Ba2Co7As24 [R-3] by DFT-LDA => crystallographic density Dx 7.43 g/cc, decomposition energy ΔEd (compound minus competing phases) 67 meV/atom, electronic density of states at the Fermi level N(EF) 0.40 per eV per atom
Rh2PtGe3 [Pnma] by r2SCAN meta-GGA => shear modulus 80 GPa, E-modulus 207 GPa
Ag3VS4 [P-43n] by r2SCAN+rVV10 => K0 65 GPa
Cs2HfI4Cl2 [I4/mmm] by HSE06 hybrid DFT => calculated direct band gap 3.09 eV, calculated band gap in the presence of spin-orbit coupling 2.97 eV